{"compound": "beta-hafnium molybdate", "space_group": "#15", "method": "Boltzmann equation in the hybrid HSE06", "relative coherence contribution to the lattice thermal conductivity at 300 K (BTE, HSE06) [%]": 16.39, "max/min LTC anisotropy at 300 K (DFT-HSE06 + BTE)": 1.56, "κL along the lowest-κL direction (HSE06, 300 K) [W m-1 K-1]": 1.90, "average phonon linewidth as a percentage of frequency at 300 K from a BTE calculation at the HSE06 level [%]": 2.62, "HSE06-BTE ⟨κl⟩ at 300 K [W m-1 K-1]": 2.47}
{"compound": "BiIrSe₂", "space_group": "#166", "method": "r²SCAN+rVV10", "shear modulus [GPa]": 19, "Young's modulus [GPa]": 52}
{"compound": "TiIr₂Be", "space_group": "#225", "method": "PBEsol", "shear modulus [GPa]": 133, "Young's modulus [GPa]": 342}
{"compound": "Sc₄N₃", "space_group": "#166", "method": "r²SCAN", "atomic volume [A^3/atom]": 13.4}